Computed values

α-cristobalite SiO2(101) with 4.9 single silanols per nm², etch step (*O)2HfF2 + HCl(g) → (*O)HfClF2···*OH (HCl adding across the Hf-O back bond; once the site has reacted with 1 HF; Hf in place of the reacting Si atom; the site also has a dative bond to *OH), 1.63 nm² cell; HSE06-D3(BJ)//r²SCAN+rVV10 (remark: not checked against measurements); ΔE_ads prior to reaction (< 0 when bound): -0.38 eV; reaction energy ΔEr (product relative to isolated reactants): -0.55 eV; E(product) − E(separated reactants) at the best site found: -0.65 eV
Cl-covered Si(001)-2×1, strained by −3.0% in its plane, reaction SiCl2(g) + Cl* → SiCl3* (insertion in a surface bond) at a surface Si atom, 2.22 nm² cell; r²SCAN+rVV10 (remark: not checked against measurements); adsorption energy of the reactant before it reacts (negative values mean binding): -0.29 eV; ΔE_rxn from the separated reactants to the product: -1.43 eV